Simulation summary

PBE gives InAl₃P₂Sb₂ (space group Pmm2) a density of 3.923 g/cm³, a mean distance to the nearest neighbour of 2.518 Å, a lattice constant a of 4.229 Å, a lattice constant b of 8.396 Å, a lattice constant c of 5.976 Å and a mean distance from P to its 4 nearest neighbours of 2.494 Å.